Simulation summary

formula; symmetry; system; method; remark; result
Mo2N; R-3m, No. 166; -; hybrid DFT (HSE06); without LO-TO splitting; top optical phonon 665 cm⁻¹
HfPtSSe3; P3m1, No. 156; +1.5% biaxial strain in the (0001) plane; r2SCAN+D3(BJ); -; lowest optical phonon at the zone centre (negative if imaginary) 23.12 cm⁻¹
CaB2TiO6; R-3c, No. 167; -; DFT (PBEsol); -; calculated band gap 3.3 eV
Pb2SnSTe2; P-3m1, No. 164; -; DFT (PBEsol); -; volume 30 Å³ per atom